| Crystal | Symmetry | Case | Method | Change in the cell's net magnetic moment due to a single copper interstitial [μB] |
|---|---|---|---|---|
| AlTaO4 | C2/m | interstitial Cu | r2SCAN | 1 |
| TaV2C2 (tantalum vanadium carbide) | R-3m | interstitial Cu (Cu_i) | r2SCAN | 0.00 |